{"formula": "Ga5AlAs2Sb4", "sg": "P3m1", "xc": "PET-OMAD-S (machine-learned potential)", "formation energy [eV/atom]": -0.2}
{"formula": "PtPdIn", "sg": "C2/m", "xc": "DFT (PBEsol)", "density of states within about 0.2 eV of the Fermi level [states/eV per atom]": 0.329}
{"formula": "AgCuIn2S2Te2", "sg": "C2", "xc": "optPBE-vdW", "formation energy [eV/atom]": -0.4}
{"formula": "LiLuS2", "sg": "I41/amd", "xc": "r2SCAN meta-GGA", "formation energy [eV/atom]": -2.1}
{"formula": "K2NaAu3C6", "sg": "C2/m", "xc": "DFT (PBEsol)", "bulk modulus [GPa]": 41}
{"formula": "Pb4Zn2S3Se3", "sg": "C2/m", "case": "in the Pb4Sn2S3Se3 lattice", "xc": "HSE06 hybrid DFT", "calculated band gap [eV]": 1.2}
{"formula": "AlB2N3", "sg": "Imm2", "case": "2 GPa", "xc": "DFT (PBEsol)", "lowest optical phonon at the zone centre (negative if imaginary) [cm⁻¹]": 349.2, "mean lattice thermal conductivity at 300 K [W/(m K)]": 162.7, "mean lattice thermal conductivity at 300 K with a single isotope of each element [W/(m K)]": 172.7}
{"formula": "Hf2W3Mn", "sg": "R-3m", "case": "in the Hf2Cr3Mn lattice", "xc": "AM05", "density of states within about 0.2 eV of the Fermi level [states/eV per atom]": 0.621}
{"formula": "indium monotelluride", "sg": "Fmm2", "lab value": "InTe (I4/mcm): formation enthalpy = -17.2 kcal/mol (298 K)", "xc": "r2SCAN+D3(BJ)", "formation energy [eV/atom]": -0.4}
{"formula": "Mg2RuH6", "sg": "Fm-3m", "xc": "r2SCAN+D3(BJ)", "volume [Å³/atom]": 8}
{"formula": "CsRbCa2Sb2", "sg": "P4mm", "xc": "PET-OMat-S (machine-learned potential)", "elastic constant C44 [GPa]": 5.89, "Poisson's ratio (Hill average)": 0.280, "longitudinal speed of sound in a polycrystal [km/s]": 2.877, "transverse speed of sound in a polycrystal [km/s]": 1.592, "elastic Debye temperature [K]": 150.8}
{"formula": "HfZrTiTe3S3", "sg": "P1", "xc": "rVV10", "volume [Å³/atom]": 27}